At the PBE+D4 level, the (11-20) surface of Al5P2As3 (space group R3m) (4.0 Å film) shows an electron affinity of 3.65 eV.

At the DFT (LDA) level, the (11-20) surface of CuPt-ordered GaAlAs2 (space group R3m) (6.0 Å film) shows an electron affinity of 4.99 eV.

According to DFT-PBEsol, a (100)-oriented orthorhombic LiGaSSe surface (space group Pmn21) (film 3.9 angstroms in thickness) has an electron affinity of 3.64 eV.

According to DFT (r2SCAN), a (110)-oriented tetragonal CaC2 surface (film 8.1 angstroms in thickness) has an electron affinity of 3.23 eV.

According to DFT-PBE, the (11-20) surface of Cd5S4Se (space group R3m) (4.2 Å film) has an electron affinity of 3.91 eV.

When CsI (Pm-3m) is measured, the electron affinity is 0.1 eV. At the PBE+rVV10L level, a (110)-oriented CsCl-type CsI surface (space group Pm-3m) (film 16.5 angstroms in thickness) shows an electron affinity of 1.71 eV.

According to DFT-PBE, the (010) surface of HfZrO4 (space group Pc) (15.7 Å film) has an electron affinity of 3.48 eV.

According to DFT (LDA), a sheet of Sb2Se3 has an electron affinity of 4.63 eV.

According to PBE+D3(BJ), a sheet of ScSbSe2Te (space group R3m) (1 layer) (remark: doubtful) has an electron affinity of 4.00 eV.

At the revPBE level, the (11-20) surface of MgSnAs2 (space group R3m) (8.6 Å film) shows an electron affinity of 4.29 eV.

When SnO2 (P42/mnm) is measured, the electron affinity is 5 eV. According to PBE+D3(BJ), a (110)-oriented tetragonal rutile SnO2 surface (film 10.2 angstroms in thickness) has an electron affinity of 6.50 eV.

Experimentally, ZnSe (F-43m) has an electron affinity of 4.09 eV (approximate value). At the DFT (LDA) level, a (11-20)-oriented 2H-ZnSe surface (film 7.9 angstroms in thickness) shows an electron affinity of 3.65 eV.